6H-SrMnO3
functional: DFT (r2SCAN)
ρ: 5.59 g/cm³
ΔE vs. competing phases: 6 meV per atom
cohesive energy Ec: 5.33 eV atom⁻¹